Simulation summary

formula & system & theory & remark & result \\
\hline
Br-terminated Si(100)-(2×1) (one Br per dimer atom) & one impact of a neutral 50 eV Ar atom, incident at 30° from the normal, on a line that passes 1.79 Å from Br 2.1 Å above the top and 1.40 Å from Si at the top, slab at 0 K & PBEsol molecular dynamics & not checked against measurements; one trajectory, not a mean & number of unrestored bonds in the slab between the remaining atoms, after relaxing 10; post-relaxation number of new bonds between the remaining slab atoms 13 \\
initially bare TiN(100), after 11.2 exchanges per nm² of N for 2 O & one impact of a neutral 25 eV Ar atom, incident along the normal, on a line that passes 1.72 Å from O 0.4 Å above the top and 1.61 Å from O 0.2 Å above the top, slab at 0 K & r2SCAN molecular dynamics & not checked against measurements; one trajectory, not a mean & substrate broken-bond count (final state) 0.00 \\